{"formula": "baddeleyite-type HfO2", "case": "Te_O, on the O site with 3 Hf neighbours at a mean 2.08 Å, net spin 0 μB at charge 0 and 1 μB at charge -1", "xc": "r2SCAN", "remark": "such energies were too low in their lab check", "E_opt (vertical), electron photoionization to the conduction band from charge -1 [eV]": 0.85}